DFT results

HSE06 on r2SCAN geometries predicts that an O atom (bonded to 2 In and 1 Ga; 3.50 Å from the defect) at interstitial H (charge -1; as a hydroxyl; nearest metals Ga at 2.4 Å, Ga at 2.4 Å, Zn at 2.6 Å, Zn at 3.1 Å and Zn at 3.1 Å) in amorphous InGaZnO₄ (a-InGaZnO₄) (remark: such values missed their lab check; a learned potential made the glass; metals trap two of the electrons, and in HSE06 such forms are almost never as stable as charge +1; includes a lasting rearrangement of the glass) has a nuclear quadrupole coupling constant C_Q of ¹⁷O of 5.27 MHz.